Calculated properties

Within hybrid DFT (HSE06), germanium-site silicon (SiGe) in Ag₃Ca₄Ge (space group R3̄m) (substituted fraction x = 1/4) is found to have a substitution energy of 0.53 eV.
Within DFT (r2SCAN), a (112̄0)-oriented surface of AlIn₃N₄ (space group R3̄m) (thickness t = 6.4 Å) is found to have a work function of 4.68 eV.
Within DFT (PBEsol), a neutral oxygen-site vacancy (v_O) (next to 1 Mo, 1 Nb and 1 V) in Mo₂NbO₈V (space group Cmmm) (supercell size: 24 atoms) (remark: not the ground state) is found to have a density of states within about 0.4 eV of the Fermi level of 0.450 states/eV per atom, a spin polarisation near the Fermi level of 1.91 %, a net spin moment of the cell of 3.418 μB and a largest spin moment on one atom of 1.149 μB.
Silver-site molybdenum (MoAg) in chalcopyrite AgGaTe₂ (substituted fraction x = 1/8) was studied in PBEsol+DMFT, where its largest lasting moment of a d shell in the paramagnet equals 0.966 μB and its largest instantaneous moment of a d shell equals 1.932 μB.
AlMo₂W (space group P4/mmm) was studied in MACE-MPA-0 (machine-learned potential), where its bulk modulus equals 217 GPa.
MnNi₅Pt₆ (space group P2/m) was studied in DFT (r2SCAN), where its density of states within about 0.4 eV of the Fermi level equals 0.935 states/eV per atom, its spin polarisation near the Fermi level equals -43.06 % and its largest spin moment on one atom equals 3.821 μB.
Ga substituting for Zn (site 1 of 2) in MgZnO2 (space group Pmma) (1 in 8) was studied in hybrid DFT (HSE06), where its calculated widest gap near the Fermi level equals 3.761 eV and its calculated gap between filled and empty levels equals 0.000 eV. Experimentally, Mg0.5Zn0.5O (alloy) has a band gap of 4.5 eV (film).
A (010)-oriented surface of GaInPSb (space group Cm) (thickness t = 4.2 Å) was studied in hybrid DFT (HSE06), where its electron affinity equals 3.42 eV.
Cs2PdSe2 (space group Immm) was studied in HSEsol, where its shear modulus (Hill average) equals 11.72 GPa, its Young's modulus (Hill average) equals 31.17 GPa, its Poisson's ratio (Hill average) equals 0.330, its longitudinal speed of sound in a polycrystal equals 2.857 km/s, its transverse speed of sound in a polycrystal equals 1.440 km/s and its elastic Debye temperature equals 152.8 K.
Cd6HgS3Te4 (space group R3m) was studied in r2SCAN0, where its calculated widest gap near the Fermi level equals 1.270 eV and its calculated gap between filled and empty levels equals 1.270 eV.
Sulfur-site selenium (SeS) in Ag₂GeMgS₄ (space group I4̄) (substituted fraction x = 1/16) was studied in DFT (PBEsol), where its substitution energy equals 0.30 eV.
Within rSCAN, a (001)-oriented surface of SnV (space group I4/mmm) (thickness t = 14.8 Å) (remark: doubtful: it includes the strain energy of another functional's geometry) is found to have a surface energy of 0.63 J/m2.